r2SCAN run on a-Sn0.61Ga0.3Ge0.09Ox (remark: a learned potential made the glass) finished: zero-frequency dielectric constant = 13.7
r2SCAN run on amorphous silicon boron oxynitride (Si0.7B0.3O1.3N0.367) (remark: a learned potential made the glass) finished: zero-frequency dielectric constant = 4.44
r2SCAN run on a-Ta0.87Ba0.13Ox (remark: a learned potential made the glass) finished: zero-frequency dielectric constant = 18.9
r2SCAN run on amorphous Sb18Ge16As15Te51 (remark: a learned potential made the glass) finished: zero-frequency dielectric constant = 32.6
r2SCAN run on a-Sn0.49In0.37Si0.14Ox (remark: a learned potential made the glass) finished: zero-frequency dielectric constant = 15.0
r2SCAN run on a-Sn0.71Ga0.16Zn0.13Ox (remark: a learned potential made the glass) finished: zero-frequency dielectric constant = 15.1
r2SCAN run on amorphous aluminum hafnium silicon zirconium oxynitride (Al0.44Hf0.24Si0.21Zr0.11O1.083N0.464) (remark: a learned potential made the glass) finished: zero-frequency dielectric constant = 13.8
r2SCAN run on amorphous indium tin gallium oxide (In0.77Sn0.17Ga0.06O1.585) (remark: a learned potential made the glass) finished: zero-frequency dielectric constant = 17.2
r2SCAN run on a-SiCNH (atomic ratio Si:C:N:H = 23:14:13:50, ρ = 1.844 g/cm³) (remark: a learned potential made the glass) finished: zero-frequency dielectric constant = 5.18
r2SCAN run on amorphous Sn49Zn26In25 oxide (remark: a learned potential made the glass) finished: zero-frequency dielectric constant = 15.0
r2SCAN run on a-Te0.38Si0.32Sb0.3 (remark: a learned potential made the glass) finished: zero-frequency dielectric constant = 23.3
r2SCAN run on non-crystalline Si-Al-Zr-O-N (cation ratio Si:Al:Zr = 63:23:14, N/(N+O) = 0.32) (remark: a learned potential made the glass) finished: zero-frequency dielectric constant = 8.20
r2SCAN run on amorphous Sb40S36Te24 (remark: a learned potential made the glass) finished: zero-frequency dielectric constant = 30.0
r2SCAN run on a-SiBNH (atomic ratio Si:B:N:H = 10:52:21:17, ρ = 1.729 g/cm³) (remark: a learned potential made the glass) finished: zero-frequency dielectric constant = 7.17
r2SCAN run on non-crystalline Al-Hf-Si-Y-O-N (cation ratio Al:Hf:Si:Y = 44:24:21:11, N/(N+O) = 0.44) (remark: a learned potential made the glass) finished: zero-frequency dielectric constant = 13.4
r2SCAN run on a-Hf0.58Ta0.29Zr0.07Al0.06Ox (remark: a learned potential made the glass) finished: zero-frequency dielectric constant = 19.8
r2SCAN run on amorphous silicon-nitrogen (48 at.% Si and 52 at.% N, ρ = 2.834 g/cm³) (remark: a learned potential made the glass) finished: zero-frequency dielectric constant = 9.04
r2SCAN run on a-Hf0.47Al0.32La0.21Ox (remark: a learned potential made the glass) finished: zero-frequency dielectric constant = 17.0
r2SCAN run on amorphous In45Ga33Zn22 oxide (remark: a learned potential made the glass) finished: zero-frequency dielectric constant = 13.2
r2SCAN run on a-Ta0.81Ge0.14Ti0.05Ox (remark: a learned potential made the glass) finished: zero-frequency dielectric constant = 16.1
r2SCAN run on amorphous silicon barium oxynitride (Si0.6Ba0.4O0.868N0.488) (remark: a learned potential made the glass) finished: zero-frequency dielectric constant = 10.8
r2SCAN run on a-Zn0.49Sn0.39Ga0.12Ox (remark: a learned potential made the glass) finished: zero-frequency dielectric constant = 14.5
r2SCAN run on a-Ta0.5Hf0.22Ti0.18Y0.1Ox (remark: a learned potential made the glass) finished: zero-frequency dielectric constant = 20.1
r2SCAN run on amorphous Si57B43 oxide (remark: a learned potential made the glass) finished: zero-frequency dielectric constant = 3.62